Q: What does RPBE-D3//r2SCAN+rVV10 give for OH adsorbed on hydroxylated monoclinic ZrO2(-111), with 2.3 terminal OH, 2.3 bridging OH and 2.3 H2O per nm² (coverage 0.75 per nm², intact) (remark: not checked against measurements)?
A: The Ead (negative values indicate attraction to the surface) is -1.17 eV.

Q: What does r²SCAN give for an O atom (bonded to 1 In, 1 Ga and 2 Zn; 3.05 Å from the defect) at an O vacancy (charge +2; the missing O was bonded to 1 In, 1 Ga and 2 Zn; nearest metals Ga at 2.0 Å, Zn at 2.1 Å, Zn at 2.5 Å, In at 2.7 Å and Ga at 3.5 Å) in In-Ga-Zn oxide (amorphous, 1:3:2 metal atomic ratio) (remark: not checked against measurements; a learned potential made the glass; includes a lasting rearrangement of the glass; without the cell's charged background, about 0.2 eV higher per unit of positive charge; with the core hole its sign may differ)?
A: The initial-state O 1s core-level shift (CLS) from the mean O binding energy in the defect-free film is 0.77 eV and the defect-induced initial-state shift in the O 1s binding energy of the same atom is 0.07 eV.

Task: estimate the rev-vdW-DF2 result for an ordered monolayer of C6H6O (R-OH → RO* + H*, R = phenyl, H* on a surface anion) on clean rutile GeO2(110) (3.74 molecules/nm², 2 per cell) (remark: this kind of calculation missed its lab check; sensitive to the slab's thickness; such changes were mostly too negative).
Answer: coating-induced work function change Δφ from the vacuum level shift under flat-band conditions -1.35 eV

Q: What does harmonic transition-state theory on RPBE//rev-vdW-DF2 give for the reaction Al(dmap)(CH3)2* → Al(CH3)2* + dmap* on Cu(111) (dmap: 1-dimethylamino-2-propoxide) (remark: DFT didn't follow the whole path; the reactant is unbound in this method, so this means little)?
A: The log10(kf/s⁻¹) at 200 °C is -3.3, the log10(kf/s⁻¹) at 300 °C is -0.4 and the log10(kf/s⁻¹) at 400 °C is 1.6.

Task: estimate the HSE result for the Ge_S defect in Zn4SeS3 (P-43m) (ordered phase of the alloy) (remark: the host's gap may be too narrow).
Answer: charge-state transition level (-2/-1) referenced to the VBM 2.57 eV and charge-state transition level (-2/-1) under the CBM 0.46 eV

Q: What does RPBE on rescaled r2SCAN geometries give for the H-O pair (interstitial H and interstitial O) in ruthenium (Ru) (P6_3/mmc) (3.21 Å pair in a 96-site cell, first shells of 6 Ru for H and 4 Ru for O, 1 host atom common to both) (remark: not checked against measurements)?
A: The binding energy of the complex (positive if association is favoured) is -0.054 eV.

Q: What does DD-r2SCAN give for the Li_Ga-Be_Ga associate in β-gallium oxide (C2/m) (most stable geometry for each charge state) (remark: the supercell may bias an open shell's anisotropy; not checked against measurements)?
A: The minimum principal component of the elastic dipole tensor for q = 0 (positive = expansive) is -15.3 eV, the median of the three elastic dipole tensor eigenvalues for the defect with charge 0 (positive when the crystal tends to expand) is -2.4 eV and the largest principal value of the elastic dipole tensor in charge state 0 (positive for lattice expansion) is 8.2 eV.

Q: What does PBE0-D3(BJ)/SMD//B3LYP-D4 give for the aqueous oxidation of the Ge-Ge bond of Ge(OH)3-GeH3 (a cluster model of germanium) by H2O2 with F⁻ (3 further explicit waters, etchant at 1 mol/L, its parts already together, multistep oxidation) (remark: this method missed its lab check; the change with temperature is unreliable; ωB97M-V's barriers for Ge and SiGe are far above those from measured etch rates)?
A: The lg(k/s⁻¹) per bond from Eyring theory at 80 °C and c(preassociated etchant) = 1 mol/L is -3.4.

Q: What does r2SCAN+rVV10 give for a surface Si atom (bonded to 4 O, and to C of the adsorbate; 1.4 Å below the adsorbate-free surface's top heavy atom) beside intact adsorbed MgCp2 on dried a-SiO2 with strained, exposed Si atoms and 1.4 free OH groups per nm² (surface coverage 0.69 nm⁻²) (remark: one small patch, and a learned potential made the glass; the surface is metastable, as it has a lower form; partly dissociated, with a bond stretched by over 18%; at best metastable, as a reacted form is lower)?
A: The distance from Si to its nearest bonded O neighbour is 1.67 Å, the maximum Si–O bond length is 1.99 Å and the Si–C(ads) bond length is 1.95 Å.

Task: estimate the PBEsol on rescaled r2SCAN geometries result for a free-standing 0.43 nm diameter [2-1-10] nanowire of Al3Ir (P6_3/mmc) (4-atom Al3Ir repeat unit) (remark: this method missed its lab check on elements' work functions; run without spin, though it may be magnetic).
Answer: electron work function 3.71 eV

Task: estimate the r2SCAN+rVV10 result for zinc blende AlN with Be on 8.33% of the cation sites and Ti on 8.33% of the cation sites (stress-free, one quasi-random Al40Be4Ti4N48 cell).
Answer: effective coordination number (ECN) of Al 4.0, average bond length of Al 1.888 Å, effective coordination number (ECN) of Ti 4.0, average bond length of Ti 1.911 Å, effective coordination number (ECN) of Be 3.8 and average bond length of Be 1.823 Å

Q: What does ωB97X-D3(BJ) give for gaseous Ni(OH)(dmamp)⁻ (doublet, anion of: (1-dimethylamino-2-methyl-2-propoxo)(hydroxo)nickel)?
A: The shortest centre–ligand Ni–O bond distance is 1.892 Å, the longest centre–ligand distance r_max(Ni–O) is 1.949 Å, the d(Ni–N) is 2.174 Å, the smallest ∠(N–Ni–O) is 84 deg, the maximum bond angle θ(N-Ni-O) is 106 deg and the angle O-Ni-O is 169 deg.

Task: estimate the LAK on r2SCAN geometries result for an O atom (bonded to 1 In and 2 Ga; 2.55 Å from the defect) at an O vacancy with one H 3.3 Å away (charge -1; as H on metal; the missing O was bonded to 2 Ga and 1 Zn; the metals nearest to the vacant site are In at 1.5 Å, Ga at 1.8 Å, Zn at 2.1 Å, In at 3.2 Å and Ga at 3.3 Å) in In-Ga-Zn oxide (amorphous, 1:2:1 metal atomic ratio) (remark: such values missed their lab check; a learned potential made the glass; metals trap two of the electrons, and in HSE06 such forms are almost never as stable as charge +1).
Answer: oxygen-17 quadrupolar coupling C_Q 5.04 MHz

Q: What does BEEF-vdW on rev-vdW-DF2 geometries give for an ordered monolayer of the phosphonic acid C12H24F3O3P (R-PO(OH)2 → RPO3H* + H*, R = 12,12,12-trifluorododecyl, H* on a surface anion) on wurtzite ZnO, clean (10-10) surface (remark: this kind of calculation missed its lab check; at one density or more, protons moved, so the layer isn't quite the equation's product)?
A: The most favourable monolayer density in terms of energy per molecule (of 2.39, 2.98 and 3.98) is 2.39 molecules/nm².

Q: What does PBEsol on r2SCAN geometries give for vacancy-mediated migration of potassium in zirconium disilicide (ZrSi2) (Cmcm) (Si-site substitution with a V_Si partner, c < a < b setting) (remark: not checked against measurements; activation energies built on it missed their lab check)?
A: The Em along [100] is 1.82 eV, the upper bound on the migration barrier within the (010) plane is 1.87 eV, the upper bound on the migration barrier for three-dimensional diffusion is 3.07 eV and the highest transition-state energy among the impurity hops, referenced to the ground-state impurity–vacancy complex is 1.82 eV.

Q: What does GGA-PBEsol give for monoclinic P21/c ZrO2 with 3.12% Mg substitution on the cation sublattice and, on the O sublattice, 1.56% charge-compensating plus 1.56% uncompensated vacancies (fully relaxed, single Zr31MgO62 SQS) (remark: not checked against measurements)?
A: The energy above the polar orthorhombic phase (Pca2_1) is -44.3 meV per formula unit.